At the r2SCAN meta-GGA level, an O atom (bonded to 2 Ga and 1 Zn; 2.46 Å from the defect) at interstitial H (charge -1; as H on metal; nearest metals Zn at 1.6 Å, Ga at 1.9 Å, Zn at 2.7 Å, Zn at 3.0 Å and Zn at 3.6 Å) in amorphous InGaZnO4 (remark: not checked against measurements; a learned potential made the glass; usually not the lowest form at this charge; without the cell's charged background, about 0.2 eV higher per unit of positive charge; with the core hole its sign may differ) shows an initial-state O 1s binding-energy shift (relative to its element's mean in the defect-free film) of 0.18 eV and an initial-state O 1s binding-energy shift (relative to the same atom without the defect) of -0.26 eV.